At the r2SCAN+D3(BJ)-ATM level, Bi2Si2O7 (space group C2/m, #12) shows a theoretical Eg of 2.76 eV.
According to HISS+SOC, MgTa3C (space group Pm-3m, #221) has a theoretical Eg of 0.00 eV.